First-principles data

1. monoclinic ordered Li2ScTa0.5Nb0.5S4 [No. 12]: WC (remark: doubtful: it includes the strain energy of another functional's geometry) energy of mixing from Li2ScTaS4 and Li2ScNbS4 in the P2/m structure -1.464 meV/atom